Computed values

PBEsol run on L12 FePt3 [Pm-3m] (remark: not the ground state) finished: density of states within about 0.4 eV of the Fermi level = 1.101 states/eV per atom, spin polarisation near the Fermi level = -40.49 %, largest spin moment on one atom = 3.237 μB; vs experimental value: ordered moment = 3.3 μB (Cu3Au type, for Fe, 0 K, saturation moment)
PBEsol run on AlGa3N3P [Cm] finished: density of states within about 0.2 eV of the Fermi level = 0.034 states/eV per atom
HSE06 run on As2BaO8Zr [P-3m1] finished: lowest optical phonon at the zone centre (negative if imaginary) = -42.14 cm⁻¹
WC run on trimanganese silicide [Pm-3n] finished: net moment = 0.35 μB/atom
PBEsol run on SrMg2H6 [P-31m], -0.75% biaxial strain in the (11-20) plane finished: volume = 12.7 Å³/atom
r²SCAN+rVV10 run on NiPt7 [Fm-3m], +2% (001) biaxial strain finished: volume = 14.9 Å³/atom
PBEsol run on AgTi5 [P-6m2] (remark: doubtful) finished: resistivity times mean free path, ρλ (along c) = 75.74 10⁻¹⁶ Ω m²
PBEsol run on CrRh2Sn [I4/mmm], [110] axis strained uniaxially by -1% finished: net moment = 0.00 μB/atom
PBEsol run on CaInVF6 [P312] finished: shear modulus (Hill average) = 9.95 GPa, Young's modulus (Hill average) = 27.08 GPa, elastic constant C11 = 64.50 GPa, elastic constant C12 = 43.82 GPa, elastic constant C13 = 21.92 GPa, elastic constant C33 = 28.96 GPa
rev-vdW-DF2 run on AsBaCdH [P4/nmm], with the lattice vectors of BaMgAsH finished: calculated smallest direct gap = 0.779 eV
CHGNet 0.3.0 (machine-learned potential) run on CdHg3Te4 [I-42m], 1 GPa finished: volume = 35.7 Å³/atom
SCAN run on Ag4CaPd [F-43m], +0.5% (111) biaxial strain finished: density of states within about 0.2 eV of the Fermi level = 0.262 states/eV per atom
HSE06 run on B2O6SiSr [R-3], with the lattice vectors of CaB2SiO6 finished: mean distance to the nearest neighbour = 1.506 Å, mean distance from the Sr site to its 6 nearest neighbours = 2.448 Å
r²SCAN+D4 run on Bi2Se2IBr [Pm], +0.8% uniaxial strain along [001] finished: energy relative to the unstrained cell = 0.205 meV/atom, uniaxial stress, positive in tension = 0.260 GPa
HSE06 run on Hf3Fe2Ni [P4/mmm], +3% uniaxial strain along [100], other dimensions held (remark: without LO-TO splitting) finished: top optical phonon = 242 cm-1
HSE06 run on CuTi2 [I4/mmm] finished: volume = 15.3 Å³/atom
PBEsol run on Fr2I6InSc [Fm-3m] (remark: without LO-TO splitting) finished: top optical phonon = 198 cm-1
SevenNet-l3i5 (machine-learned potential) run on Ge4Se4SnTe [R3m], +0.75% (0001) biaxial strain finished: lowest optical phonon at the zone centre (negative if imaginary) = 27.85 cm⁻¹
r²SCAN+D3(BJ) run on AsCsP2Zn4 [P4/mmm] finished: energy of formation = -0.39 eV/atom
BEEF-vdW run on CuPtVW [Pmmm] (remark: without LO-TO splitting) finished: top optical phonon = 229 cm-1
CAM-B3LYP run on CrNbO6Sr2 [C2/m], [010] axis strained uniaxially by +3% (remark: not the ground state) finished: largest spin moment on one atom = 2.566 μB, energy relative to the unstrained cell = 9.191 meV/atom, uniaxial stress, positive in tension = 7.974 GPa
r2SCAN run on SnPbGe4S2Te4 [Cm], +3% biaxial strain in the (001) plane finished: volume = 28.6 Å³/atom
optPBE-vdW run on tetragonal perovskite barium metaplumbate finished: highest zone-centre vibration of the computed cell = 556.1 cm⁻¹
HISS+SOC run on Cu3AuZn4 [P4/mmm], on the lattice of Pt3AuZn4 finished: density of states within about 0.2 eV of the Fermi level = 0.234 states/eV per atom
vdW-DF2 run on Ga4PtZn3 [P4/mmm] (remark: doubtful: it relaxed to a cell whose proportions differ from the given one's by over 8%) finished: volume = 21.5 Å³/atom
LDA run on CdFe2Y3 [P4/mmm], with the lattice vectors of Y3Fe2Zn finished: calculated band gap = 0.00 eV
r2SCAN run on Ga4N3P [P63mc] finished: volume = 13.3 Å³/atom
r2SCAN run on CaCdCu4 [F-43m] finished: energy of formation = -0.13 eV/atom
PET-OMat-S+D3(BJ) (machine-learned potential) run on bismuth trifluoride [Cmcm] finished: lowest optical phonon at the zone centre (negative if imaginary) = 44.63 cm⁻¹
r2SCAN run on IrPdZr6 [I4/mmm] finished: resistivity from phonons at 300 K (in the basal plane) = 56.21 μΩ cm, resistivity from phonons at 300 K (along c) = 61.85 μΩ cm, electron-phonon coupling constant λ = 0.704, electrons' mean free path at 300 K = 2.931 nm
HSE06+BSE run on Cd2GaLiS4 [I-42m] finished: refractive index at 589 nm with excitons = 2.521
vdW-DF2 run on YAl [Pm-3m] finished: volume = 24.6 Å³/atom